When a tungsten interstitial in cubic La2O3 is calculated with HSE, the nearest-neighbor W-O distance (charge state 0) is 2.33 Å.

When a tungsten interstitial in α-NbO2 (I41/a) is calculated with r²SCAN (remark: this charge state isn't settled), the nearest-neighbor W-O distance (charge state +4) is 2.10 Å, the nearest-neighbor W-O distance (charge state +2) is 2.10 Å and the nearest-neighbor W-O distance (charge state 0) is 2.10 Å.